At the r2SCAN+rVV10 level, ZrWSe$_2$Te$_2$ (P$\bar{3}$m1, no. 164) shows a density of states within about 0.2 eV of the Fermi level of 0.439 states/eV per atom.

At the PBEsol level, Ti$_2$Pd$_2$GaSb (Ama2, no. 40) (5 GPa) (remark: doubtful) shows an electron effective mass of 1.01 m_e.

According to PBEsol, ordered Hf$_{2.5}$Zr$_{0.5}$N (C2, no. 5) has a density of states within about 0.2 eV of the Fermi level of 0.707 states/eV per atom.

At the r²SCAN level, SmMn$_2$Sn$_2$ (I4/mmm, no. 139) shows a volume of 24.0 Å³/atom.

According to HLE17, ZrVO$_4$ (P2/c, no. 13) (spin polarization neglected) has a density of states within about 0.4 eV of the Fermi level of 0.583 states/eV per atom.

According to r²SCAN, La$_3$RuAl (Fmmm, no. 69) has a formation energy of -0.35 eV/atom.

At the PBEsol level, Fe$_{14}$CoNi (I4/mmm, no. 139) ((001) biaxial strain, ε$_∥$ = +2%, ε$_⊥$ = 0) shows a mean distance to the nearest neighbour of 2.451 Å, a shortest distance from Ni to its first shell of neighbours of 2.472 Å and a longest distance from Ni to its first shell of neighbours of 2.472 Å.

According to PBEsol, Sc3C (R-3c) has a formation energy of -0.28 eV/atom.